* BaSrScAsO6 [F-43m]: PBEsol bulk modulus 163 GPa
* CdAl4P4Te [R3m, #160]: PBEsol bulk modulus 75 GPa
* La3Ga2 [I4/mmm, #139]: MACE-MPA-0 (machine-learned potential) (remark: doubtful: it relaxed to a cell whose proportions differ from the given one's by over 8%) bulk modulus 43 GPa
* BaAu2InSn [I-4m2, #119]: PBEsol bulk modulus 67 GPa
* HfNbCSi [Pmn2_1, #31]: PBEsol bulk modulus 151 GPa
* InGaAlSb3 [Cmc2_1, #36]: PET-MAD-S 1.6 (machine-learned potential) bulk modulus 47 GPa
* MgW4AlC2 [P-6m2, #187]: MACE-MPA-0 (machine-learned potential) bulk modulus 149 GPa
* TiCu2Al2 [I4/mmm, #139]: PBEsol bulk modulus 124 GPa
* Ba2AlTaO6 (barium aluminum tantalate) [Fm-3m, #225]: PET-OMAD-S+D3(BJ) (machine-learned potential) bulk modulus 176 GPa
* In4Sb2S3 [P-3m1]: HSE06+D3(BJ) bulk modulus 51 GPa
* NbRuNiCu [Pmmm, #47]: PBEsol bulk modulus 236 GPa
* Cs2RbBi3Te2SSe3 [P1, #1]: PBEsol bulk modulus 31 GPa